First-principles data

Ru(cyclo[C(CHCH3)CHCHCHCH])(EtCp) adsorbed on Ru(10-11) | rev-vdW-DF2 | Bader net charge Q_ads: -0.77 e | adsorption-induced work function change at a coverage of one adsorbate per 1.59 nm²: -1.16 eV | ω_max of the adsorbate (harmonic): 3094 cm-1